Computed values

Crystal, Case, Theory, Average bond length between a P atom in the sixth atomic layer and its host neighbors [Å], Mean length of the P atom's bonds to the host (in the ninth atomic layer) [Å], "Mean length of the P atom's bonds to the host (in the top atomic layer, without that site's Cl) [Å]"
Cl/Ge(001)-(2×1), "neutral P atom on Ge's site, 1.28 nm² cell", r²SCAN+rVV10, 2.42, 2.42, 2.39